Relaxed structures from a DFT study of COOH adsorbed on Rh(111) precovered with 1.9 acac per nm²

They can include metastable forms and reference structures, such as a clean host or a free molecule. Learned potentials proposed many of the starting structures, and made any amorphous part.

A slab (C16H22O8Rh100), relaxed in rev-vdW-DF2 with the first 50 atoms held:
146
Lattice="13.4753 0 0 -6.7377 11.67 0 0 0 25" pbc="T T F"
Rh 0 1.556 6
Rh 2.695 1.556 6
Rh 5.39 1.556 6
Rh 8.085 1.556 6
Rh 10.78 1.556 6
Rh -1.347 3.89 6
Rh 1.348 3.89 6
Rh 4.043 3.89 6
Rh 6.738 3.89 6
Rh 9.433 3.89 6
Rh -2.695 6.224 6
Rh 0 6.224 6
Rh 2.695 6.224 6
Rh 5.39 6.224 6
Rh 8.085 6.224 6
Rh -4.043 8.558 6
Rh -1.347 8.558 6
Rh 1.348 8.558 6
Rh 4.043 8.558 6
Rh 6.738 8.558 6
Rh -5.39 10.892 6
Rh -2.695 10.892 6
Rh 0 10.892 6
Rh 2.695 10.892 6
Rh 5.39 10.892 6
Rh 1.348 0.778 8.2
Rh 4.043 0.778 8.2
Rh 6.738 0.778 8.2
Rh 9.433 0.778 8.2
Rh 12.128 0.778 8.2
Rh 0 3.112 8.2
Rh 2.695 3.112 8.2
Rh 5.39 3.112 8.2
Rh 8.085 3.112 8.2
Rh 10.78 3.112 8.2
Rh -1.347 5.446 8.2
Rh 1.348 5.446 8.2
Rh 4.043 5.446 8.2
Rh 6.738 5.446 8.2
Rh 9.433 5.446 8.2
Rh -2.695 7.78 8.2
Rh 0 7.78 8.2
Rh 2.695 7.78 8.2
Rh 5.39 7.78 8.2
Rh 8.085 7.78 8.2
Rh -4.043 10.114 8.2
Rh -1.347 10.114 8.2
Rh 1.348 10.114 8.2
Rh 4.043 10.114 8.2
Rh 6.738 10.114 8.2
Rh 5.383 0.002 10.349
Rh 4.037 2.333 10.343
Rh -2.691 4.675 10.35
Rh 8.09 4.667 10.35
Rh 0.004 9.341 10.342
Rh 5.392 9.334 10.349
Rh 8.053 0.008 10.405
Rh 10.774 0.007 10.357
Rh 6.746 2.327 10.382
Rh 9.43 2.325 10.372
Rh 12.105 2.341 10.422
Rh 1.331 2.352 10.387
Rh 0.004 4.668 10.353
Rh 2.692 4.674 10.373
Rh 5.388 4.669 10.351
Rh -4.015 7.012 10.436
Rh -1.34 7.023 10.386
Rh 1.379 6.991 10.37
Rh 6.738 6.995 10.365
Rh -5.38 9.331 10.371
Rh -2.7 9.34 10.356
Rh 2.7 9.335 10.353
Rh -4.071 11.662 10.36
Rh 6.725 11.667 10.415
Rh 4.056 7.011 10.471
Rh -0.011 1.566 12.524
Rh 2.701 1.561 12.512
Rh 5.373 1.565 12.506
Rh -1.398 3.866 12.55
Rh 4.037 3.852 12.492
Rh 9.41 3.897 12.497
Rh 0.027 6.233 12.538
Rh 8.109 6.224 12.512
Rh 1.364 8.547 12.497
Rh 6.754 8.526 12.498
Rh -1.296 8.555 12.525
Rh -2.709 10.931 12.547
Rh 2.671 10.881 12.532
Rh 5.429 10.863 12.544
Rh 8.056 1.548 12.591
Rh 6.734 3.896 12.601
Rh -2.676 6.205 12.606
Rh 2.697 6.237 12.608
Rh 5.418 6.199 12.619
Rh 4.069 8.593 12.608
Rh -5.379 10.913 12.59
Rh -0.026 10.863 12.583
Rh 10.754 1.54 12.731
Rh 1.345 3.888 12.702
Rh -4.025 8.566 12.697
O -1.64 5.13 14.273
O -1.049 9.76 14.273
O 4.48 10.004 14.265
C 6.486 4.47 14.462
C -0.351 5.593 14.503
C -2.323 10.267 14.498
C 3.391 10.843 14.493
C 0.614 4.458 14.645
O 2.606 5.816 14.609
O -5.288 10.56 14.607
C 10.58 0.588 14.674
O 8.404 1.66 14.661
O 5.86 5.546 14.67
C -3.326 9.163 14.655
C 2.026 4.653 14.826
C -4.732 9.388 14.83
C 9.717 1.712 14.875
H 11.579 0.675 15.125
H 0.19 3.555 15.108
H -2.933 8.249 15.12
H 5.132 0.5 15.232
H 7.451 2.975 15.18
H 3.842 3.546 15.214
H 6.883 8.343 15.184
H 2.11 9.25 15.189
H 9.83 3.836 15.291
H -0.909 7.537 15.297
O 6.922 3.778 15.504
C -0.267 6.684 15.548
C 2.395 10.274 15.479
H 1.492 10.897 15.529
C -2.342 11.397 15.505
H 3.396 0.176 15.562
C 2.828 3.66 15.629
H 0.767 7.041 15.64
H 8.347 7.397 15.616
C 7.903 8.401 15.601
H 2.339 2.677 15.671
C 10.186 2.878 15.703
H 11.279 2.917 15.775
H -0.589 6.268 16.521
H 2.862 10.23 16.481
H -2.071 10.997 16.501
H 7.806 8.767 16.639
H 9.761 2.77 16.717
H 2.941 4.056 16.654

A slab (C16H22O8Rh100), relaxed in rev-vdW-DF2 with the first 50 atoms held:
146
Lattice="13.4753 0 0 -6.7377 11.67 0 0 0 25" pbc="T T F"
Rh 0 1.556 6
Rh 2.695 1.556 6
Rh 5.39 1.556 6
Rh 8.085 1.556 6
Rh 10.78 1.556 6
Rh -1.347 3.89 6
Rh 1.348 3.89 6
Rh 4.043 3.89 6
Rh 6.738 3.89 6
Rh 9.433 3.89 6
Rh -2.695 6.224 6
Rh 0 6.224 6
Rh 2.695 6.224 6
Rh 5.39 6.224 6
Rh 8.085 6.224 6
Rh -4.043 8.558 6
Rh -1.347 8.558 6
Rh 1.348 8.558 6
Rh 4.043 8.558 6
Rh 6.738 8.558 6
Rh -5.39 10.892 6
Rh -2.695 10.892 6
Rh 0 10.892 6
Rh 2.695 10.892 6
Rh 5.39 10.892 6
Rh 1.348 0.778 8.2
Rh 4.043 0.778 8.2
Rh 6.738 0.778 8.2
Rh 9.433 0.778 8.2
Rh 12.128 0.778 8.2
Rh 0 3.112 8.2
Rh 2.695 3.112 8.2
Rh 5.39 3.112 8.2
Rh 8.085 3.112 8.2
Rh 10.78 3.112 8.2
Rh -1.347 5.446 8.2
Rh 1.348 5.446 8.2
Rh 4.043 5.446 8.2
Rh 6.738 5.446 8.2
Rh 9.433 5.446 8.2
Rh -2.695 7.78 8.2
Rh 0 7.78 8.2
Rh 2.695 7.78 8.2
Rh 5.39 7.78 8.2
Rh 8.085 7.78 8.2
Rh -4.043 10.114 8.2
Rh -1.347 10.114 8.2
Rh 1.348 10.114 8.2
Rh 4.043 10.114 8.2
Rh 6.738 10.114 8.2
Rh 0 4.669 10.347
Rh 2.701 4.678 10.349
Rh -0.002 9.344 10.341
Rh 5.39 9.336 10.349
Rh 5.383 0.01 10.351
Rh 8.055 0.01 10.407
Rh 10.774 0.01 10.36
Rh 1.327 2.343 10.369
Rh 6.747 2.332 10.385
Rh 9.432 2.328 10.377
Rh 12.104 2.343 10.428
Rh 4.043 2.351 10.365
Rh -2.676 4.665 10.382
Rh 5.378 4.659 10.387
Rh 8.094 4.666 10.354
Rh -4.039 7.022 10.386
Rh -1.335 7.014 10.396
Rh 1.359 6.997 10.354
Rh 6.732 6.99 10.361
Rh -5.384 9.332 10.368
Rh -2.699 9.337 10.355
Rh 2.697 9.339 10.353
Rh -4.065 11.665 10.354
Rh 6.722 11.665 10.412
Rh 4.057 7.014 10.462
Rh -0.011 1.549 12.518
Rh 2.707 1.523 12.491
Rh 5.386 1.554 12.506
Rh 9.438 3.916 12.514
Rh -2.702 6.236 12.517
Rh 8.118 6.234 12.507
Rh 2.716 6.266 12.549
Rh -1.289 8.537 12.538
Rh 1.362 8.543 12.494
Rh 6.751 8.524 12.499
Rh -2.698 10.916 12.547
Rh 2.677 10.887 12.531
Rh 5.427 10.862 12.544
Rh 8.061 1.554 12.593
Rh 1.379 3.848 12.572
Rh 4.011 3.848 12.597
Rh -1.333 3.909 12.634
Rh 6.749 3.904 12.601
Rh -0.006 6.218 12.588
Rh 5.415 6.206 12.626
Rh 4.063 8.587 12.618
Rh -5.379 10.904 12.584
Rh -0.022 10.858 12.584
Rh 10.759 1.557 12.73
Rh -4.029 8.57 12.708
O -1.027 9.744 14.274
O 4.479 10.023 14.269
C 1.412 5.093 14.384
C 6.493 4.491 14.462
C -2.297 10.262 14.499
C 3.392 10.864 14.494
O 3.386 3.741 14.563
C 2.061 3.791 14.646
O -0.936 4.489 14.584
C -0.006 5.449 14.635
H 2.132 5.936 14.558
O -5.26 10.584 14.606
C 10.577 0.611 14.675
O 8.392 1.662 14.661
O 5.893 5.583 14.661
C -3.31 9.169 14.659
C -4.716 9.403 14.829
C 9.702 1.725 14.886
H 11.574 0.705 15.128
H -2.92 8.256 15.127
H 5.162 0.503 15.217
H 1.704 1.745 15.219
H 7.434 2.988 15.184
H 6.892 8.371 15.175
H 2.102 9.28 15.186
H 9.79 3.845 15.298
O 6.92 3.801 15.504
H -1.32 6.891 15.543
H 0.393 7.4 15.52
C 2.396 10.299 15.482
H 1.497 10.928 15.536
C -2.301 11.394 15.503
H 3.439 0.172 15.581
C 1.434 2.76 15.551
H 0.342 2.856 15.578
C -0.284 6.543 15.643
H 8.345 7.42 15.627
C 7.908 8.427 15.6
C 10.155 2.892 15.717
H 11.245 2.95 15.798
H 2.866 10.248 16.482
H -2.009 10.997 16.493
H 1.843 2.903 16.567
H 7.804 8.803 16.634
H 9.716 2.782 16.726
H -0.153 6.129 16.66

A slab (C16H22O8Rh100), relaxed in rev-vdW-DF2 with the first 50 atoms held:
146
Lattice="13.4753 0 0 -6.7377 11.67 0 0 0 25" pbc="T T F"
Rh 0 1.556 6
Rh 2.695 1.556 6
Rh 5.39 1.556 6
Rh 8.085 1.556 6
Rh 10.78 1.556 6
Rh -1.347 3.89 6
Rh 1.348 3.89 6
Rh 4.043 3.89 6
Rh 6.738 3.89 6
Rh 9.433 3.89 6
Rh -2.695 6.224 6
Rh 0 6.224 6
Rh 2.695 6.224 6
Rh 5.39 6.224 6
Rh 8.085 6.224 6
Rh -4.043 8.558 6
Rh -1.347 8.558 6
Rh 1.348 8.558 6
Rh 4.043 8.558 6
Rh 6.738 8.558 6
Rh -5.39 10.892 6
Rh -2.695 10.892 6
Rh 0 10.892 6
Rh 2.695 10.892 6
Rh 5.39 10.892 6
Rh 1.348 0.778 8.2
Rh 4.043 0.778 8.2
Rh 6.738 0.778 8.2
Rh 9.433 0.778 8.2
Rh 12.128 0.778 8.2
Rh 0 3.112 8.2
Rh 2.695 3.112 8.2
Rh 5.39 3.112 8.2
Rh 8.085 3.112 8.2
Rh 10.78 3.112 8.2
Rh -1.347 5.446 8.2
Rh 1.348 5.446 8.2
Rh 4.043 5.446 8.2
Rh 6.738 5.446 8.2
Rh 9.433 5.446 8.2
Rh -2.695 7.78 8.2
Rh 0 7.78 8.2
Rh 2.695 7.78 8.2
Rh 5.39 7.78 8.2
Rh 8.085 7.78 8.2
Rh -4.043 10.114 8.2
Rh -1.347 10.114 8.2
Rh 1.348 10.114 8.2
Rh 4.043 10.114 8.2
Rh 6.738 10.114 8.2
Rh -2.691 4.67 10.346
Rh 8.086 4.674 10.346
Rh 0.005 9.336 10.347
Rh -4.053 11.667 10.332
Rh 8.086 0.021 10.36
Rh 10.779 0.006 10.358
Rh 13.453 0.011 10.384
Rh 1.349 2.344 10.427
Rh 4.03 2.331 10.361
Rh 6.742 2.325 10.373
Rh 9.438 2.329 10.367
Rh 12.113 2.341 10.423
Rh 0.009 4.662 10.357
Rh 2.693 4.673 10.381
Rh 5.386 4.671 10.354
Rh -4.014 7.005 10.422
Rh -1.339 7.005 10.35
Rh 1.379 6.991 10.367
Rh 6.735 7.011 10.39
Rh -5.383 9.325 10.365
Rh -2.703 9.345 10.389
Rh 2.706 9.334 10.356
Rh 5.403 9.33 10.372
Rh -1.352 11.668 10.356
Rh 4.055 7.013 10.47
Rh -0.022 1.559 12.524
Rh 5.397 1.555 12.494
Rh 4.033 3.849 12.498
Rh -1.405 3.87 12.547
Rh 9.41 3.896 12.491
Rh 8.115 6.206 12.496
Rh 0.012 6.254 12.537
Rh -1.341 8.574 12.51
Rh 1.324 8.563 12.508
Rh -5.405 10.881 12.536
Rh -0.003 10.877 12.508
Rh 2.646 10.882 12.539
Rh 5.421 10.87 12.538
Rh 2.684 1.503 12.608
Rh 8.065 1.551 12.58
Rh 6.732 3.888 12.593
Rh -2.667 6.206 12.597
Rh 2.686 6.249 12.605
Rh 5.401 6.183 12.619
Rh 6.77 8.531 12.586
Rh 4.05 8.597 12.608
Rh -2.669 10.916 12.552
Rh 10.753 1.536 12.73
Rh 1.342 3.892 12.709
Rh -4.028 8.564 12.72
O 3.171 0.142 14.283
O -1.663 5.134 14.268
O 4.471 10.023 14.259
C 6.451 4.437 14.455
C -0.38 5.62 14.49
C -4.643 10.948 14.487
C 3.384 10.858 14.493
O 2.577 5.869 14.607
O 7.132 8.499 14.594
C 10.571 0.604 14.675
O 8.393 1.665 14.657
C 0.599 4.498 14.652
O 5.808 5.503 14.659
C -4.167 9.538 14.658
C 2.007 4.704 14.838
C 8.425 8.419 14.839
C 9.702 1.722 14.88
H 11.564 0.695 15.136
H 0.18 3.597 15.122
H -3.178 9.456 15.128
H 0.749 0.812 15.198
H 7.427 2.951 15.176
H 3.833 3.62 15.234
H -1.017 7.559 15.207
H 2.13 9.259 15.217
H 9.812 3.846 15.287
H 8.418 6.309 15.283
O 6.889 3.75 15.498
C -0.334 6.747 15.501
C 2.401 10.29 15.493
H 6.954 10.801 15.541
H 1.494 10.907 15.542
C -5.653 11.472 15.488
C 2.819 3.726 15.649
H 0.684 7.147 15.585
H 2.348 2.737 15.702
C 10.165 2.891 15.707
H -3.523 7.137 15.707
C 8.86 7.239 15.671
H 11.258 2.932 15.788
H -0.651 6.36 16.488
H 2.876 10.265 16.492
H -5.178 11.532 16.485
H 9.73 2.789 16.718
H 2.931 4.136 16.668
H 8.472 7.38 16.695
